{"compound": "SiC", "space_group": "P63mc", "system": "F on C's site at the Si core of the basal 30° Shockley partial, 4H polytype, Burgers vector 1/3⟨1-100⟩, line along ⟨11-20⟩, glide plane (0001), core structure: glide set, with its core atoms paired along the line, one defect per 12.3 Å of line", "method": "r²SCAN", "shortest interatomic distance to F at the core in charge state +1 [Å]": 1.77, "q_Löwdin(F) at the dislocation core, defect charge q = +1 [e]": -0.41, "distance r from the core center, most stable site, charge state +1 [Å]": 2.3, "excess Voronoi volume of its most stable site in the clean dislocation core, for charge state +1 [%]": -0.2}
{"compound": "Mo (molybdenum)", "space_group": "Im-3m, cubic", "system": "F_i at the 71° mixed 1/2⟨111⟩ dislocation, b = 1/2⟨111⟩, ξ ∥ ⟨111⟩, (110) glide plane, defect repeated periodically every 8.1 Å along the line", "method": "GGA-PBEsol", "bulk value of the shortest F bond length [Å]": 2.02, "Löwdin charge of F in the bulk [e]": -0.32}